Computed values

- hydroxylated (001) surface of anatase TiO2 with 4.7 terminal OH groups per nm², C atom (in C6H19N2Si, which has no bond to the surface; bonded to 3 H and Si; C-Si 1.86 Å) of reacted SiMe2(NMe2)2 (turned into C6H19N2Si (with H from the slab, with no bond to the surface)), surface concentration Γ = 0.78 nm⁻²: r2SCAN ΔSCF on r2SCAN+rVV10 geometries (remark: not checked against measurements; the real surface's full reconstruction is left out; other products may be lower) C 1s photoemission peak shift on the binding-energy scale, taking C coordinated to 3 H and one Si in vapor-phase SiMe2(NMe2)2 as zero 1.44 eV, C 1s XPS binding energy shift due to initial-state effects, relative to C attached to 3 H and Si in bis(dimethylamino)dimethylsilane (BDMADMS) vapor 2.14 eV, final-state screening contribution to the C 1s core-level shift vs C bound to 3 H and one Si in gaseous bis(dimethylamino)dimethylsilane -0.70 eV
- amorphous In-Ga-Zn oxide (In:Ga:Zn = 10:1:1), O atom (neighbours Ga at 1.85 Å (which has 4 O), In at 2.04 Å (5 O), In at 2.22 Å (5 O); 2.87 Å from the defect) at an O vacancy (charge +2; the missing O was bonded to 3 In; nearest metals In at 2.3 Å, In at 2.5 Å, In at 3.0 Å, In at 3.2 Å and In at 3.5 Å): LAK with a full core hole on r2SCAN geometries (remark: such values missed their lab check; a learned potential made the glass) change in oxygen K-edge X-ray absorption onset energy from that of the same atom without the defect -0.53 eV, centre-of-gravity shift of the O K-edge absorption spectrum with respect to the same atom in the defect-free cell -0.01 eV
- a-In–Ga–Zn–O with cation ratio In:Ga:Zn = 2:1:3, In atom (bonded to 5 O; to 4 O without the defect; 2.67 Å from the defect) at interstitial H (charge +1; as a hydroxyl; nearest metals Zn at 2.5 Å, Zn at 2.5 Å, In at 2.7 Å, Zn at 2.7 Å and In at 3.0 Å): LAK on r2SCAN geometries (remark: such values missed their lab check, which had only other elements; a learned potential made the glass) ¹¹⁵In C_Q -240 MHz
- (CH3)2NNH2 adsorbed on Rh(111): rev-vdW-DF2 (remark: this method missed its lab check) Ead (negative = bound) -1.70 eV, formation energy relative to CH4(g), NH3(g) and H2(g) 1.69 eV
- Ru(0001)-(2×2) with 0.25 ML of O in hcp sites, Ru atom (bonded to 8 C) of intact adsorbed RuCpEt(CO)2, surface concentration Γ = 0.99 nm⁻²: PBEsol ΔSCF on r2SCAN+rVV10 geometries (remark: its lab check passed, but had no case like this; at best metastable, as a reacted form is lower; less sure for a transition metal in a compound) Fermi-referenced Ru 3d5/2 XPS binding energy calibrated to a single measured peak 280.60 eV, binding energy offset of the ruthenium 3d5/2 photoemission peak from the substrate's own peak 0.61 eV
- TiN (Fm-3m), Hf on Ti's site at the top of the slip by 1/2[1-10] on (110): DFT (r2SCAN) (remark: not checked against measurements) E_seg at the site nearest the fault plane, negative for binding 0.112 eV, E_seg at the most stable site near the fault, negative for binding 0.032 eV
- slab model of the orthorhombic Pca21 Hf0.5Zr0.5O2 (011) surface (free-standing, 8 cation layers), c-axis polarization, plane-by-plane Hf/Zr alternation, top and bottom each with 3 NH in place of O per 37 Å² cell: r2SCAN+rVV10 (remark: not checked against measurements; it may have no barrier to the lower form; only metastable) average cation Bader charge in cation layer 7 (counted from the positive polar surface) 2.62 e, average cation Bader charge in cation layer 8 (counted from the positive polar surface) 2.53 e
- Al3Ti (I4/mmm), randomly placed Al vacancies, D022 structure, 3.1 per 100 lattice sites, or 4% of the Al sites: DFT (PBEsol) typical spacing from one titanium atom to the closest other titanium atom 3.79 Å, typical dNN(Ti→Al) 2.69 Å, typical spacing from one aluminum atom to the closest other aluminum atom 2.69 Å
- isolated neutral S–Ta atom pair, most stable electronic state found, plus sign indicates excess positive charge on the Ta side: scalar-relativistic r2SCAN dipole moment function μ(R) at R = 0.25 Å 1.83 D, dipole moment function μ(R) at R = 0.3 Å -0.10 D, dipole moment function μ(R) at R = 0.35 Å -1.30 D, dipole moment function μ(R) at R = 0.4 Å -3.23 D, dipole moment function μ(R) at R = 0.45 Å -0.46 D, dipole moment function μ(R) at R = 0.5 Å -0.44 D
- substitutional C on the Se site of freestanding single-layer Janus WSSe (2H phase): hybrid DFT (HSE06) (remark: not checked against measurements) formation energy when neutral (from graphite and solid Se) 3.26 eV
- ferroelectric orthorhombic HfO2, diffusion of interstitial phosphorus, path: the lowest for long-range travel along one line, charge -1: DFT (r2SCAN) (remark: a rival form or path lies close; not checked against measurements) migration barrier at a hydrostatic volumetric strain of -1.5% 0.658 eV, migration barrier at a hydrostatic volumetric strain of +1.5% 0.751 eV, Em under [100] uniaxial stress at -1% strain 0.663 eV, Em under [100] uniaxial stress at +1% strain 0.750 eV
- aqueous cleavage of the Si-C bond of Si(OH)3-CH2OH (a cluster model of a low-k film, as made or after a plasma) by acid hydrolysis with H3O⁺, with 3 extra water molecules treated explicitly, 1 mol L⁻¹ etchant, via a dissociative pathway: LC-ωPBE-D3(BJ)/SMD//B3LYP-D4 (remark: this method missed its lab check; probably too high, as the hydronium must stay beside the bond) largest free energy barrier at 25 °C measured from the reactants or any preceding minimum 190.4 kJ mol⁻¹, lg(k/s⁻¹) per bond from Eyring theory at 25 °C and c(etchant) = 1 mol/L -20.6
- an extra O atom in amorphous Al60Ti40, in one cell, at the most stable site, with nearby atoms Ti 1.96, Ti 1.96, Ti 1.98, Ti 1.99 Å away, without zero-point energy: DFT (r2SCAN) (remark: not checked against measurements; a learned potential made the glass) solution energy E_sol at the lowest-energy site (per atom, referenced to triplet O2 gas) -4.77 eV
- reaction IrCl(CO)2* → IrCl(CO)* + CO* on Si-terminated IrSi(011) (axes b < a < c): optB88-vdW//rev-vdW-DF2 (remark: this method puts whole depositions too far uphill) ΔE of reaction with adsorbates at infinite separation 0.07 eV
- a single Ru adatom on bare monoclinic ZrO2(-111), unreacted with the surface: DFT (PBEsol) (remark: the same calculation in r2SCAN+rVV10 missed its lab check; rests on an intact structure that is metastable against reacting with the surface) energy released on adsorbing a free atom from vacuum (positive if exothermic) 3.61 eV
- a-In–Ga–Zn–O with cation ratio In:Ga:Zn = 2:3:1, In atom (bonded to 6 O at 2.09 to 2.31 Å), pristine structure from quench run 1: r2SCAN with semicore states (remark: such values missed their lab check, which had only other elements; a learned potential made the glass) ¹¹⁵In C_Q 241 MHz